Crystal & System & Method & Remark & Ionic polarization from formal charges [μC/cm²] \\
\hline
rutile TiO$_2$ codoped with 1 Al_Ti and 1 Ta_Ti per 8 f.u. & most stable structure found, monoclinic Cm, (110) film epitaxially constrained to IrO$_2$, axes referred to ideal rutile with a ≤ b & GGA-PBEsol & not checked against measurements; for one orientation of the dopants; the cell is polar, so this may be a frozen ferroelectric's response; undoped rutile TiO2 comes out much too soft; includes local shifts around the defects & 31.1 \\
perovskite modification of CaTiO$_3$ & (110) film at +2% biaxial strain, space group Pna21, pseudocubic axes a ≤ b & r2SCAN+rVV10 & not checked against measurements; the cell is polar, so this may be a frozen ferroelectric's response & 14.3 \\